Computed values

transition-state theory on rev-vdW-DF2//r²SCAN+rVV10 predicts that the reaction RuCp2 → C10H9Ru* + H* (by C-H scission, on the surface's metal atoms; RuCp2 = bis(cyclopentadienyl)ruthenium) at a full inhibitor layer of butanethiol (bound by BuSH → C4H9S* + ½ H2; 5.6 per nm²), less one molecule per cell, on clean TiN(100) surface (1.78 nm² slab cell, gas phase at 10 Pa) (remark: not checked against measurements; from a constrained structure, not a true saddle; the final products' energy is unknown; the reference layer relaxed to a lower form; with estimated vibrations) has a log10 of the net rate per site in s⁻¹ at 150 °C, ignoring competing reactions of -43.9, a log10 of the net rate per site in s⁻¹ at 250 °C, ignoring competing reactions of -35.5 and a log10 of the net rate per site in s⁻¹ at 350 °C, ignoring competing reactions of -29.7.

r²SCAN+rVV10//rev-vdW-DF2 gives the reaction Ti(cyclo[CCHCHCHCH])* → Ti* + cyclo[CCHCHCHCH]* on Al-terminated Al3Ti(110) (remark: the same calculation in rev-vdW-DF2 missed its lab check) an activation barrier relative to the adsorbed reactant of 2.10 eV.

DFT (r2SCAN) gives a Ga atom (bonded to 4 O; 3.36 Å from the defect) at an O vacancy (charge 0; the missing O was bonded to 3 Ga; nearest metals Ga at 1.6 Å, Ga at 1.6 Å, Ga at 1.9 Å, Ga at 3.4 Å and Ga at 3.5 Å) in a-Ga2O3 (remark: not checked against measurements; a learned potential made the glass; with the core hole its sign may differ) an initial-state Ga 1s core-level binding energy shift relative to the Ga average in the defect-free film of 0.08 eV and a Ga 1s BE shift (initial state only, same atom, defective minus pristine) of -0.08 eV.

hybrid DFT (HSE06) gives Mo on Ga's site in wurtzite GaN (space group P63mc) (in its lowest form at each charge) (remark: not checked against measurements) a trace of the relaxation volume tensor for q = +3, E_F at the VBM of 8.0 Å3, a trace of the relaxation volume tensor for q = +3, E_F at the CBM of 26.3 Å3, a sensitivity of the defect formation energy to biaxial tensile strain in the (001) plane, charge state +3, electron chemical potential at the VBM of -248 meV/% and a ∂E_form/∂ε for [100] uniaxial loading with free lateral relaxation, tensile strain positive, charge +3, Fermi energy at the VBM of -84 meV/%.

rev-vdW-DF2//r²SCAN+rVV10 predicts that the reaction O-H* + Ru(acac)2(CO)2 → O-Ru(acac)(CO)2* + Hacac (Ru(acac)2(CO)2 = bis(acetylacetonato)dicarbonylruthenium) at a full inhibitor layer of bis(dimethylamino)dimethylsilane (bound by SiMe2(NMe2)2 + H* → SiC4H12N* + C2H7N; 2.1 per nm²) on amorphous SiO2 film surface with an areal OH density of 4.1/nm² (1.45 nm² surface unit cell) (remark: not checked against measurements; one patch of a glass that a learned potential made; the slab has a lower form) has a reaction energy from the separated reactants to the adsorbed products of 0.72 eV and a reaction energy to the fully separated products, referenced to the separated reactants of 1.69 eV.

rev-vdW-DF2//r²SCAN+rVV10 predicts that the removal of one surface atom as Al(g) on I-covered Al(110) at a coverage of 4.4 I atoms/nm², starting from the clean surface (surface unit cell of 0.90 nm²) (remark: not checked against measurements; an upper bound) has an E_rem, lowest value among the sites found, any ligands sourced from the surface of 3.57 eV.

DFT (r2SCAN) predicts that MoSi2 (space group I4/mmm) (C11b structure, in tension along [100], other stresses relaxed) has a d(Si–Si) (most elongated Si–Si bond, tensile strain ε = 12.5%) of 2.730 Å.

DFT (r2SCAN) predicts that polar Pca2₁ ZrO2 containing Sc on 6.25% of cation sites together with compensating O-site vacancies on 1.56% of O sites (in-plane cell vectors of the polar phase's (001) plane scaled by -2% biaxial strain, own orientation of lowest energy, one special quasi-random Zr30Sc2O63 cell) (remark: not checked against measurements) has a relative energy (polar Pca2_1 film = 0) of -23.8 meV per formula unit.

ωB97M-V//PBE0-D3(BJ) gives the gas-phase reaction ZrH2 → ZrH + H (remark: not checked against measurements; a ground state's spin is unsure; spin-orbit coupling is treated only roughly) a bond dissociation enthalpy at 298 K of 301.6 kJ mol⁻¹, a Gibbs free energy of reaction at 298 K and 1 bar of 274 kJ mol⁻¹, a Gibbs free energy of reaction at 500 K and 1 bar of 254 kJ mol⁻¹ and a Gibbs free energy of reaction at 700 K and 1 bar of 233 kJ mol⁻¹.

ωB97M-V/SMD//B3LYP-D4 gives the aqueous oxidation of the Si-Si bond of SiH-Si under the dimer of a nine-atom cage cut from Si(100) and capped with H (a cluster model of silicon) by peracetic acid (extra explicit H2O: 3, etchant: 1 mol/L, mechanism: one-step oxidation) (remark: this method missed its lab check) a ΔG‡ at 25 °C (maximum rise in G from the reactants or any prior minimum) of 112.8 kJ mol⁻¹, a log10 of the per-bond transition state theory rate in s⁻¹ at 25 °C in 1 M etchant of -7.0 and a log_10 of the second-order transition-state theory rate constant per bond in M⁻¹ s⁻¹ (25 °C, dilute limit) of -7.0.

hybrid DFT (HSE06) predicts that C on O's site in HfZrO4 (space group Pc) (polar orthorhombic phase, Hf and Zr in alternate (001) planes, charge +3, spin 1/2, on the O site with 2 Hf and 2 Zr at a mean 2.19 Å, about C1 symmetry, nucleus: Zr with 6 O at 2.06 to 2.19 Å and 1 C at 2.32 Å, 2.32 Å from the atom with the most spin) has a ⁹¹Zr quadrupole coupling constant C_Q of 18.6 MHz, an asymmetry parameter of the electric-field-gradient (EFG) tensor of 0.16, an atomic spin population (Voronoi partitioning) of 0.077 electrons, a N_s↑ − N_s↓ in the atom's PAW sphere of 0.007 electrons, a N_p↑ − N_p↓ in the atom's PAW sphere of 0.002 electrons and a d-orbital spin population in the atom's PAW sphere of 0.054 electrons.

HSE06 ΔSCF on r²SCAN geometries gives a hydroxyl's O at interstitial H (charge +1) in amorphous indium-zinc oxide (1:1 In:Zn) (remark: a learned potential made the glass; without the cell's charged background, about 0.2 eV higher per unit of positive charge; some sites aren't minima in HSE06; most sites include a lasting rearrangement of the glass) a mean shift in O 1s core-electron binding energy (ΔCEBE) across the 3 sites whose first coordination shell is 3 Zn, measured from the O average in the defect-free film of 1.34 eV.

rev-vdW-DF2 predicts that an ordered monolayer of the alkene C20H40 (Si-H* + R-CH=CH2 → Si-CH2CH2R*, R = octadecyl) on (2×1)-reconstructed Si(100) surface with each dimer atom capped by a single H (3.38 molecules/nm², 2 per cell) (remark: this kind of calculation missed its lab check; such changes were mostly too negative) has a work function change upon coating (vacuum level shift, no band bending) of -0.71 eV.

ωB97M-V//ωB97X-D3(BJ) (ωB97X-V for some structures) predicts that gas-phase ligand exchange between MoF6 and AlI3 to form MoF5I and AlFI2 (remark: not checked against measurements) has a TS enthalpy at 298 K relative to separated reactants (singlet pathway, step 1 of 2) of -13.6 kJ mol⁻¹.

ωB97M-V//ωB97X-D3(BJ) gives the gas-phase dissociative electron attachment e⁻ + Si(OMe)3(OtBu) → Si(OMe)3 + OtBu⁻ (remark: not checked against measurements) a thermochemical reaction threshold ΔE(0 K) of 3.71 eV.

harmonic transition-state theory on RPBE//rev-vdW-DF2 predicts that the dissociation of adsorbed SiH2I2 into adsorbed SiH2I and I on Mo(111) (remark: it probably has a faster way to split; no saddle, as the path falls straight to the products; a reactant or product has no intact minimum; further bonds break past the saddle) has a log10(k_1/s⁻¹), forward step, T = 200 °C of 12.3, a log10(k_1/s⁻¹), forward step, T = 300 °C of 12.4, a log10(k_1/s⁻¹), forward step, T = 400 °C of 12.5 and a log10 of the reaction probability per incident gas molecule at 300 °C of -2.2.